First-principles data

When Sr₄CaFe₂O₆S₂ (P4̄m2) is calculated with r2SCAN, the electron density of states mass is 14 m_e, the effective density of conduction states at 300 K is 1.3e+21 per cm³, the distance to the next conduction band of its spin is 0.00 eV, the hole mass is 1.8 m_e, the hole density of states mass is 4.1 m_e and the effective density of valence states at 300 K is 2.1e+20 per cm³.
When SrCr₂O₄ (P2₁/m) is calculated with r2SCAN+U, the electron density of states mass is 3.0 m_e, the effective density of conduction states at 300 K is 1.3e+20 per cm³, the distance to the next conduction band of its spin is 0.12 eV, the hole mass is 4.5 m_e, the hole density of states mass is 5.3 m_e and the effective density of valence states at 300 K is 3.1e+20 per cm³.
When CsRbMoO4 (P21/m) is calculated with r2SCAN, the electron density of states mass is 9.1 m_e, the effective density of conduction states at 300 K is 6.9e+20 per cm³, the distance to the next conduction band is 0.00 eV, the hole mass is 8.6 m_e, the hole density of states mass is 8.8 m_e and the effective density of valence states at 300 K is 6.5e+20 per cm³.
We ran r2SCAN on In2SnS4 (Pnma) and found that its electron density of states mass is 0.50 m_e, its effective density of conduction states at 300 K is 8.9e+18 per cm³, its distance to the next conduction band is 0.17 eV, its hole mass is 1.0 m_e, its hole density of states mass is 0.94 m_e and its effective density of valence states at 300 K is 2.3e+19 per cm³.